DFT results

With DFT (r2SCAN), we obtain for an O atom (neighbours Ga at 1.92 Å (which has 5 O), Ga at 1.94 Å (6 O), Ga at 1.96 Å (5 O); 3.09 Å from the defect) at an O vacancy holding one H (charge +1; as H on metal; the missing O was bonded to 3 Ga; nearest metals Ga at 1.7 Å, Ga at 1.8 Å, Ga at 2.4 Å, Ga at 3.0 Å and Ga at 3.1 Å) in amorphous Ga2O3 (remark: such values missed their lab check; a learned potential made the glass; includes a lasting rearrangement of the glass) a quadrupole coupling C_Q of ¹⁷O of -4.36 MHz and a field-gradient asymmetry η of 0.82.
With DFT (r2SCAN), we obtain for an O atom (bonded to 1 In and 2 Zn; 2.66 Å from the defect) at interstitial H (charge -1; as H on metal; nearest metals In at 1.8 Å, Zn at 1.8 Å, In at 3.0 Å, Zn at 3.1 Å and Zn at 3.2 Å) in In-Ga-Zn oxide (amorphous, 2:1:2 metal atomic ratio) (remark: such values missed their lab check; a learned potential made the glass; usually not the lowest form at this charge) a quadrupole coupling C_Q of ¹⁷O of 5.08 MHz and a field-gradient asymmetry η of 0.65.
Calculations on an O atom (bonded to 1 In and 2 Ga; 3.41 Å from the defect) at an O vacancy holding one H (charge +1; as H on metal; the missing O was bonded to 1 In and 2 Zn; nearest metals Zn at 2.0 Å, In at 2.1 Å, Zn at 2.3 Å, Ga at 2.8 Å and Ga at 3.0 Å) in amorphous form of InGaZnO4 with DFT (r2SCAN) (remark: such values missed their lab check; a learned potential made the glass) yield a quadrupole coupling C_Q of ¹⁷O of 5.51 MHz and a field-gradient asymmetry η of 0.74.
Calculations on an O atom (of a hydroxyl; neighbours Ga at 1.85 Å (which has 4 O), Zn at 2.18 Å (5 O); H at 0.972 Å; 0.97 Å from the defect) at interstitial H (charge +1; as a hydroxyl; nearest metals Ga at 2.4 Å, Zn at 2.5 Å, Ga at 3.1 Å, In at 3.2 Å and Zn at 3.7 Å) in amorphous In-Ga-Zn oxide (In:Ga:Zn = 3:2:1) with DFT (r2SCAN) (remark: such values missed their lab check; a learned potential made the glass; the sign means little, as η is near 1) yield a quadrupole coupling C_Q of ¹⁷O of -6.64 MHz and a field-gradient asymmetry η of 0.91.